compound, symmetry, case, theory, remark, result
Sn2Nb2O7, C2/m, -, LAK, doubtful, m_e* 1.29 m_e
NbWRu2Co2, Imm2, -, DFT-r2SCAN, -, DOS near E_F (about ±0.2 eV) 0.932 states/eV per atom; spin polarisation near the Fermi level -4.08 %; max. atomic spin moment m_s 1.724 μ_B
La8Pd2Se2S3O, C2/m, -, DFT-PBEsol, -, volume per atom 25 A^3/atom
NaFeP, P4/nmm, -, vdW-DF-cx, without LO-TO splitting, top zone-centre optical mode 403 cm⁻¹
Co7Pd2, P-31m, -, DFT-r2SCAN, -, computed band gap 0.0 eV
SrPdCuGe2, I-4m2, -, DFT-r2SCAN, -, computed band gap 0.0 eV
YVS4, I41/a, -, PET-OMAD-S (machine-learned potential), -, volume per atom 21 A^3/atom
NbPdSi, Pnma, -1.2% biaxial strain in the (010) plane, DFT-PBEsol, -, elastic strain energy 3.255 meV/atom; average in-plane stress (σ_xx + σ_yy)/2 (tensile > 0) -3.038 GPa
NbAu2Zn, Fm-3m, -, vdW-DF2, -, minimum optical phonon frequency ω_min at the Γ point (imaginary modes negative) 83.37 cm⁻¹
Ca3Fe2O5Br2, I4/mmm, -3% biaxial strain in the (001) plane, r2SCAN+D3(BJ), "doubtful: the k-mesh, or the interpolation on it, may be too coarse", max. atomic spin moment m_s 3.699 μ_B
ZnBi2S4, P-3m1, -, PET-OMat-S+D3(BJ) (machine-learned potential), -, formation energy per atom -0.4 eV/atom
C12H10P2Te2, P1, -, MN15, -, computed band gap 3.2 eV
Y3PbB, Pm-3m, -, DFT-PBEsol, -, mass density 6.508 g/cm3; ⟨d_NN⟩ 2.697 Å; a 4.982 Å; average distance from the Y site to its 2 nearest neighbors 2.491 Å
Cd2Zr3O8, C2/m, +1.5% biaxial strain in the (010) plane, DFT-HSE06, -, computed band gap 4.7 eV
CH5NO2, Pc, -, vdW-DF2, -, computed band gap 4.5 eV
Mg2HgSSe2, Cmc21, -, DFT (LDA), -, bulk modulus 57 GPa